DFT results

[GGA-PBEsol] Rh [Fm-3m], randomly distributed Ge_Rh substitutional defects, N_defects/N_sites = 5.8/100: smallest nearest-neighbour separation between germanium atoms = 2.92 angstrom, d_min(Ge–Rh) = 2.54 angstrom, smallest nearest-neighbour separation between rhodium atoms = 2.62 angstrom